Calculated properties

compound; case; theory; remark; harmonic normal-mode frequency [cm-1]
alpha-cristobalite SiO2 (101) surface carrying 4.9 × 10¹⁴ single silanols/cm²; "gain peak (mostly the C-O stretch of CO bonded to Ru; the higher in wavenumber of 2 such) in the infrared difference spectrum (after less before, reacting groups only, field normal to the surface, 20 cm-1 line width) of the step O-Ru(C5H5)(CO)2* + H2O → O-Ru(OH)(CO)2* + CpH (earlier: RuCpEt(CO)2 binds at O-H and loses Et as C2H6), computational cell 1.6 nm² in area"; r2SCAN+rVV10; "such values missed their lab check in r2SCAN+rVV10; the product may have lower forms"; 2140